DFT results

| crystal | space group | system | theory | remark | result |
|---|---|---|---|---|---|
| UPdSb | P63/mmc | (10-10) facet, outermost layer half a plane of U, subsurface PdSb | DFT-r2SCAN | - | sphere-integrated magnetic moment of the topmost uranium atoms 2.69 μ_B |
| beta-strontium carbodiimide | - | interstitial copper | r2SCAN with HSE06 band edges | further charges may be stable | number of unpaired electrons in the +2 charge state 1; number of unpaired electrons in the +1 charge state 0.00; number of unpaired electrons in the -1 charge state 0.00 |
| GeSiO4 | P3121 | oxygen interstitial | r2SCAN with HSE06 band edges | - | (0/+1) defect level above the top of the valence band 1.46 eV; (0/+1) defect level below the bottom of the conduction band 5.04 eV; (-1/0) defect level above the top of the valence band 3.59 eV; (-1/0) defect level below the bottom of the conduction band 2.92 eV; (-2/-1) defect level above the top of the valence band 4.14 eV; (-2/-1) defect level below the bottom of the conduction band 2.36 eV |
| Cu2MgO4 | I41/a | carbon-on-oxygen substitution, μ_i fixed by the host's decomposition phases | r2SCAN with HSE06 band edges | further charges may be stable | formation energy at the VBM for charge state +3 4.23 eV; formation energy at the VBM for charge state +2 5.41 eV; formation energy at the VBM for charge state +1 6.53 eV |
| layered hexagonal MgMoN2 | - | terbium-on-magnesium substitution, under the most favorable growth conditions for the defect | r2SCAN with HSE06 band edges | further charges may be stable | ΔH_f (E_F = E_VBM + E_g/2) 1.70 eV |
| Bi3InO6 | R-3 | oxygen vacancy, 18f (0.06, 0.2, 0.39) | r2SCAN with HSE06 band edges | further charges may be stable | ZPL position for hole capture by a center of charge 0 1.76 eV; Franck–Condon relaxation energy on hole trapping by the 0 charge state 0.75 eV; mean phonon energy of the q → q + 1 hole-capture transition with q = 0 38 meV; classical energy barrier for hole capture by multiphonon emission at charge 0 0.34 eV; luminescence band maximum for radiative capture of a hole by the defect with charge 0 1.01 eV; emission bandwidth at room temperature for hole capture by a center of charge 0 0.50 eV |
| AgCuHgGeS4 | I-4 | interstitial H, in the growth that favours it most | r2SCAN with HSE06 band edges | - | ΔH_f (E_F = E_VBM + E_g/2) 1.05 eV |
| Ca5Si2N6 | C2/m | (11-1) facet, outermost layer Ca (out of CaN), subsurface N (out of CaN) and Si, from the bulk band edges | DFT-HSE06 | - | CBM depth below vacuum -0.39 eV |